Simulation summary

| crystal | case | method | remark | E_bind of H (isolated-atom reference, positive = stable against loss of the atom), same charge +3 with and without the atom [eV] |
|---|---|---|---|---|
| V_N–H complex near the pseudomorphic Al0.25Ga0.75N/GaN(0001) interface | 1.0 Å into the Al0.25Ga0.75N from interface 1, the Ga face, (0001), of GaN against Al0.25Ga0.75N | HSE06 hybrid DFT | one site in one model; the passivant doesn't stay bonded at the defect; its depth differs with its charge; not checked against measurements | 1.76 |